compound & case & method & remark & infrared intensity (per cell, summed over both in-plane directions) [km/mol] \\
\hline
OH-terminated α-cristobalite SiO$_{2}$(101) with 4.9 single Si-OH groups per nm² & band of the O-H stretch of hydrogen-bonded OH bonded to Hf and Si (one mode per cell) at the reacting site before the step O-HfBr3* + NH3 → O-HfBr2(NH2)* + HBr (earlier: HfBr4 binds at O-H and loses Br as HBr), 1.6 nm² cell & PBEsol & not checked against measurements; rough, from few k-points & 950 \\